Calculated properties

compound & case & functional & remark & core-level N 1s binding energy (from the vacuum level of the adsorbate-free surface, calibrated to one measured line) [eV] \\
\hline
dimerized Si(100) (2×1) with a monolayer of Cl, one on each dimer atom & N atom (in C4H11N; bonded to 2 H and C, and to Si of the surface; donating 2 H bonds to Cl) of reacted tBuNH2 (bonded to the surface, from which Cl came loose), θ = 0.85 nm⁻² & PBEsol ΔSCF on r2SCAN+rVV10 geometries & other products may be lower & 405.86 \\